As₂OSeS [P1, no. 1] / r2SCAN+D4 / electron effective mass 0.27 mₑ
SnGe2SiO8 [Immm] / r2SCAN / electron effective mass 0.28 mₑ
BaPbTe2 [R3m] / GLLB-SC / electron effective mass 0.26 mₑ
MgAg$_{2}$SiTe$_{4}$ [I$\bar{4}$] / LDA / electron effective mass 0.10 mₑ
Na$_{2}$PbCdCl$_{6}$ [R3] / PBEsol / electron effective mass 0.81 mₑ
AuBiS2 [R-3m] / PBEsol / electron effective mass 0.23 mₑ
ordered BaTe$_{0.6}$S$_{0.2}$Se$_{0.2}$ [Cm] / PBEsol (remark: doubtful) / electron effective mass 0.38 mₑ
In4Se3S [Pm] / MS-B86bl / electron effective mass 0.13 mₑ
ordered Mg$_{0.6}$Hg$_{0.4}$S$_{0.2}$Se$_{0.8}$ [R3m] / HSE06 / electron effective mass 0.12 mₑ
Cd4SSeTe2 [I-42m] / PBEsol / electron effective mass 0.05 mₑ
Ba$_{2}$SnO$_{4}$ [P2$_{1}$/m] / PBEsol / electron effective mass 0.46 mₑ
LiYPtSn [F$\bar{4}$3m] / WC (remark: doubtful) / electron effective mass 1.12 mₑ